Calculated properties

* 3C-silicon carbide [F4̄3m, cubic]: DFT-r2SCAN energy relative to the P3m1 structure -0.18 meV/atom
* tantalum carbide [P6₃mc, hexagonal], P63mc starting geometry (form 2): DFT-PBE (remark: doubtful: it includes the strain energy of another functional's geometry) energy relative to the P3m1 structure -1.81 meV/atom